Simulation summary

silicon (100) surface, 2×1 dimer reconstruction, with one hydrogen atom on each dimer atom, MoCl5 adsorbed on a full inhibitor layer of butylphosphonic acid (bound by BuPO3H2 + H* → PC4H10O3* + H2; 5.1 per nm²), less one molecule per cell,, surface cell area 1.18 nm², p = 10 Pa
functional: transition-state theory on HSE06-D3(BJ)//r²SCAN+rVV10
remark: not checked against measurements; its electronic state is in doubt; with estimated vibrations
log10 of the equilibrium fractional coverage by the intact molecule, ignoring reactions (400 °C): -8.6

breaking of the Si-Si dimer bond of SiF-Si by HF2⁻ in aqueous solution (silicon modeled as a nine-atom Si(100) cage, terminated with H), 1 M etchant, 3 more waters treated explicitly, associative channel
functional: ωB97M-V/C-PCM//B3LYP-D4
remark: this method missed its lab check
Gibbs energy of the reactant complex relative to the separated reactants (25 °C): 36.4 kJ/mol
Gibbs energy of the first transition state relative to the separated reactants (Si-F forms, 25 °C): 44.2 kJ/mol
Gibbs energy of the first intermediate relative to the separated reactants (adduct, 25 °C): 33.2 kJ/mol
Gibbs energy of the second transition state relative to the separated reactants (Si-Si breaks, 25 °C): 40.0 kJ/mol
Gibbs energy of the second intermediate relative to the separated reactants (with the bond broken and a new group on the center, 25 °C): 33.7 kJ/mol
Gibbs energy of the third transition state relative to the separated reactants (Si-O forms and 2 H transfers, 25 °C): 56.1 kJ/mol

F-atom loss on electron ionization of gaseous IrF2Cl2 (products: IrFCl2⁺ + F + 2 e⁻)
functional: CCSD(T)//ωB97X-D3(BJ)
remark: not checked against measurements; a ground state's spin is unsure
thermochemical threshold energy at 0 K: 13.11 eV

clean cobalt (0001) surface, dicarbonyl(methylcyclopentadienyl)(nitrosyl)molybdenum adsorbed, 0.84 nm² periodic slab model
functional: rev-vdW-DF2//r²SCAN+rVV10
remark: this method missed its lab check on desorption
molecular adsorption energy (negative if bound): -3.07 eV

amorphous mixed oxide of indium, gallium and zinc in the atomic proportions 2:2:1, O atom (neighbours In at 2.08 Å (which has 5 O), In at 2.13 Å (5 O), In at 2.13 Å (6 O)), no defects, quench #1, broadening = 1 eV, energy calibrated to expt. ZnO peak
functional: r²SCAN with half a core hole
remark: not checked against measurements; a learned potential made the glass
peak cross-section of the O K-edge absorption (1st of 2 peaks): 1.00 Mb
peak cross-section of the O K-edge absorption (2nd of 2 peaks): 0.79 Mb

indium(III) arsenide, substitutional lead impurity at the indium site
functional: HSE06
remark: this method missed its lab check
highest stable charge: 1 e
lowest stable charge: 0.00 e

hydrogenated amorphous silicon carbonitride (SiCN:H) with 21% H (modelled as Si46N32C26H28), one N2 molecule, at one cell's lowest site, centred 2.14 Å from the nearest atom of the undisturbed glass, closest contact N to H 2.34 Å
functional: r²SCAN on r²SCAN+rVV10 geometries
remark: not checked against measurements; the glass is a bond-switching model; bonds of the glass change; for the intact gas, which may also react with the glass
solution energy (from the free gas, negative if bound): 0.05 eV

gaseous Ni(acac)Cl, acac: acetylacetonate
functional: ωB97X-D3(BJ)
dipole moment: 6.18 D